Simulation summary

- CdHgMgO3 in Cc: MS0 (remark: doubtful: it includes the strain energy of another functional's geometry) energy of mixing from Hg2MgO3 and Cd2MgO3 in the Cmc21 structure -4.184 meV/atom
- cadmium mercury magnesium oxide (CdHg3Mg2O6) in P1, triclinic: HSE06 hybrid DFT (remark: doubtful: it includes the strain energy of another functional's geometry) energy of mixing from Hg2MgO3 and Cd2MgO3 in the Cmc21 structure -1.230 meV/atom